Simulation summary

Compound & Case & Theory & Remark & Mean NN distance d_NN of Ga [angstrom] & Distance of Ga from the ideal lattice position [angstrom] & Total spin moment per impurity [μ_B] & Mean bond distance between the atom to be replaced and its first neighbours in the perfect host crystal [angstrom] \\
\hline
heavily gallium-doped ZnTe (F-43m, 1.1×10²¹ dopant atoms/cm³ on 6.25% of the zinc sites) & periodic array of neutral dopants, at the undoped r2SCAN+rVV10 lattice, site symmetry -43m & DFT (r2SCAN) & not checked against measurements & 2.758 & 0.00 & 0.92 & 2.633 \\